trigonal Ti<sub>9</sub>O<sub>2</sub>N<sub>4</sub> in P-3c1, no. 165, (10-10) slab, terminated by Ti<sub>2.5</sub>O<sub>2</sub> (out of Ti<sub>3</sub>O<sub>2</sub>), with Ti<sub>3</sub>N<sub>2</sub> beneath; r²SCAN; work function 3.32 eV
orthorhombic YNiSi<sub>2</sub> in Cmcm, no. 63, (100) slab, YNiSi<sub>2</sub>-terminated, with YNiSi<sub>2</sub> beneath; r²SCAN; work function 4.20 eV
4H-SiC in P63mc, F on C's site next to N on C's site; HSE; metastable transition level above valence band (+3/+2) 0.48 eV; metastable transition level below conduction band (+3/+2) 2.66 eV; metastable transition level above valence band (+2/+1) 2.47 eV; metastable transition level below conduction band (+2/+1) 0.67 eV; metastable transition level above valence band (+1/0) 1.94 eV; metastable transition level below conduction band (+1/0) 1.20 eV
monoclinic Ba<sub>4</sub>Si<sub>3</sub>Br<sub>2</sub> in P2<sub>1</sub>/c, no. 14, (100) slab, Br-terminated, with Br and Ba beneath; r2SCAN+rVV10; tensile surface stress averaged over directions 0.1 N/m
Ba2IrCu in R3m; r2SCAN+rVV10; calculated layer band gap 0.00 eV
monoclinic HfMo<sub>2</sub>O<sub>8</sub> in C2/c, no. 15, point defect Mo<sub>Hf</sub>; r2SCAN with HSE06 band edges (remark: further charges may be stable); transition level below conduction band (+2/+1) 1.98 eV; transition level below conduction band (+1/0) 1.39 eV
ThNI in P4/nmm, interstitial N, in the growth that favours it most; r2SCAN+rVV10 with HSE06 band edges; formation energy with Fermi level in mid gap 3.51 eV
rhombohedral TlPrTe<sub>2</sub> in R-3m, no. 166, (10-14) slab, Te-terminated, with TlPr beneath; r2SCAN+rVV10 (remark: 4f levels left out); tensile surface stress averaged over directions 0.2 N/m
cubic Ti<sub>3</sub>Zn<sub>2</sub>O in P4<sub>1</sub>32, no. 213, (100) slab, Ti-terminated, with Zn beneath; r²SCAN; outer atoms move out from slab middle (Ti) -0.11 Å
cubic CuAl<sub>2</sub>O<sub>4</sub> in Fd-3m, no. 227, (111) slab, terminated by a half-occupied layer of Al, with Cu beneath; r²SCAN; moment within spheres of topmost atoms (Cu) 0.59 μB
zinkosite (ZnSO<sub>4</sub>), (100) slab, O-terminated, with S and 3 O beneath; r²SCAN; calculated gap at face 3.85 eV
cubic Mg<sub>3</sub>Ti<sub>2</sub>Al<sub>18</sub> in Fd-3m, no. 227, (111) slab, terminated by 3 Al, with 3 Al and 6 Al beneath; r²SCAN; work function 4.50 eV
orthorhombic Sr<sub>2</sub>Pt<sub>2</sub>Ge in Fdd2, no. 43, (100) slab, terminated by a half-occupied layer of Ge, with Sr beneath; r²SCAN; work function 2.96 eV
orthorhombic Cu<sub>2</sub>GaF<sub>6</sub> in Pnnm, no. 58, (100) slab, terminated by 2 F, with F beneath; r²SCAN; tensile surface stress averaged over directions 0.6 N/m
rhombohedral PbPtF<sub>6</sub> in R-3m, no. 166, (10-10) slab, F-terminated, with 2 F and PbPt beneath, from the bulk band edges; r²SCAN; electron affinity 6.12 eV
brannerite-type ZnV<sub>2</sub>O<sub>6</sub>, point defect Zn<sub>i</sub>; r2SCAN with HSE06 band edges (remark: further charges may be stable); transition level above valence band (+2/+1) 2.51 eV; transition level below conduction band (+2/+1) 1.30 eV
hP16-WB<sub>3</sub> in P6<sub>3</sub>/mmc, no. 194, (10-10) slab, WB<sub>4</sub>-terminated, with W<sub>2</sub>B<sub>4</sub> beneath; r²SCAN; tensile surface stress averaged over directions 1.8 N/m
BaSrVF6 in P-31c, (10-10) surface, ending in Sr (out of SrVF2) over 2 F, VF2 (out of SrVF2) and 2 F; r2SCAN+U; surface energy 0.70 J/m2
cubic Sc<sub>3</sub>Ni<sub>20</sub>B<sub>6</sub> in Fm-3m, no. 225, neutral point defect V<sub>Ni</sub>, 48h position, fractional coordinates 0, 0.17, 0.17, under nickel-rich conditions; r²SCAN; unrelaxed formation energy 1.64 eV; change of net moment 0.0 μB
orthorhombic LaMoO<sub>4</sub> in Cmcm, no. 63, (100) slab, terminated by a half-occupied layer of LaMoO<sub>4</sub>, with LaMoO<sub>4</sub> beneath; r2SCAN+U; outer atoms move out from slab middle (Mo) -0.25 Å; outer atoms move out from slab middle (La) -0.14 Å
Ba2YAg5S6 in C2/m, (10-1) surface, ending in Ag over Ag; r²SCAN; outer atoms move out from slab middle (Ag) -0.35 Å
trigonal BaGe<sub>4</sub>O<sub>9</sub> in P321, no. 150, point defect F<sub>O</sub>, Wyckoff position 6g (0.11, 0.79, 0.69), chemical potential limit giving the lowest defect formation energy; r2SCAN with HSE06 band edges (remark: The perfect crystal gains by a distortion that a defect or a carrier set off in another calculation, so it is probably unstable at 0 K, and these numbers are for the undistorted form); formation energy with Fermi level at valence band top (charge +1) -2.21 eV; formation energy with Fermi level at valence band top (charge -1) 5.54 eV
ferrite (Fe), (110) slab, Fe-terminated, with Fe beneath; r²SCAN; moment within spheres of topmost atoms (Fe) 2.95 μB
orthorhombic CaPtP in Pmc2<sub>1</sub>, no. 26, (102) slab, P-terminated, with CaP beneath; r²SCAN; work function 3.83 eV
GaAlSb2 in I-42d, Fe on Ga's site; r2SCAN+rVV10 with HSE06 band edges; transition level above valence band (0/-1) 0.50 eV; transition level below conduction band (0/-1) 0.91 eV; transition level above valence band (-1/-2) 1.25 eV; transition level below conduction band (-1/-2) 0.17 eV
monoclinic TiAs<sub>2</sub>O<sub>7</sub> in C2/c, no. 15, point defect Ho<sub>Ti</sub>; r2SCAN with HSE06 band edges (remark: further charges may be stable); unpaired electrons outside 4f shells (charge 0) 1; unpaired electrons outside 4f shells (charge -1) 0.00
ThCr2Si2-type SrCo<sub>2</sub>Si<sub>2</sub> in I4/mmm, no. 139, (001) slab, Sr-terminated, with Si beneath; r²SCAN; work function 2.67 eV
monazite-type BiAsO<sub>4</sub>, point defect O<sub>i</sub>, optimal growth conditions for forming the defect; r2SCAN with HSE06 band edges (remark: further charges may be stable); formation energy with Fermi level at valence band top (charge +2) 0.63 eV; formation energy with Fermi level at valence band top (charge +1) 1.77 eV; formation energy with Fermi level at valence band top (charge 0) 2.73 eV; formation energy with Fermi level at valence band top (charge -1) 5.15 eV; formation energy with Fermi level at valence band top (charge -2) 6.93 eV
α-LaB<sub>3</sub>O<sub>6</sub>, point defect V<sub>O</sub>, crystallographic site 8f, atomic coordinates (0.11, 0.11, 0.72); HSE (remark: further charges may be stable); transition level above valence band (+2/0) 3.93 eV; transition level below conduction band (+2/0) 3.47 eV
monoclinic Zn<sub>2</sub>As<sub>2</sub>O<sub>7</sub> in C2/c, no. 15, point defect V<sub>Zn</sub>, crystallographic site 8f, atomic coordinates (0.18, 0.31, 0.71); r2SCAN with HSE06 band edges; transition level above valence band (-1/-2) 2.02 eV; transition level below conduction band (-1/-2) 2.18 eV
monoclinic La<sub>2</sub>GaN<sub>3</sub> in C2/c, no. 15, (10-1) slab, LaGa-terminated, with LaN<sub>2</sub> beneath, from the bulk band edges; HSE; electron affinity 1.05 eV
monoclinic Ti<sub>8</sub>C<sub>4</sub>O<sub>3</sub> in C2/m, no. 12, (010) slab, Ti<sub>4</sub>C<sub>2</sub>O-terminated, with Ti<sub>4</sub>C<sub>2</sub>O<sub>2</sub> beneath and, on the other side, Ti<sub>4</sub>C<sub>2</sub>O<sub>2</sub>-terminated, with Ti<sub>4</sub>C<sub>2</sub>O beneath; r²SCAN; mean surface energy 1.69 J/m²; mean tensile surface stress averaged over directions 3.5 N/m